When interstitial Ag in α-quartz SiO2 in P3221 (charge +1, atom: O with 2 Si at 1.65 Å and 1 Ag at 2.23 Å, 2.2 Å from the defect) is calculated with r2SCAN ΔSCF (remark: such values missed their lab check), the O 1s core-level binding energy shift from the defect-free crystal is 1.31 eV, the O 1s initial-state CLS vs. defect-free bulk is 1.69 eV and the screening contribution to the O 1s binding-energy shift with respect to the pristine crystal is -0.38 eV.

When a Zn atom (neighbours O at 1.92, 1.93, 1.99 and 2.01 Å; nearest metal Zn at 3.00 Å; 4.71 Å from the defect) at an O vacancy holding one H (charge 0; as H on metal; the missing O was bonded to 3 In and 1 Ga; nearest metals Ga at 1.9 Å, In at 2.3 Å, In at 2.5 Å, In at 2.8 Å and In at 2.9 Å) in a-InGaZnO$_{4}$ at a low density of 5.53 g/cm³ is calculated with LAK on r2SCAN geometries (remark: a learned potential made the glass; this form is never the stable one in HSE06), the integrated s spin density within the atom's PAW sphere is -0.002 electrons, the spin-up minus spin-down p occupancy of the atom's PAW sphere is -0.002 electrons and the atomic d spin population ρ$_{d}$ within the PAW radius is 0.002 electrons.

We ran optB88-vdW//rev-vdW-DF2 on Ru(EtCp)2 adsorbed on Ru(0001) (remark: the same calculation in rev-vdW-DF2 missed its lab check) and found that its surface binding energy of the adsorbate, E$_{b}$ (negative if bound) is -1.45 eV and its formation energy w.r.t. Ru(s) + CH$_{4}$(g) + H$_{2}$(g) is 12.66 eV.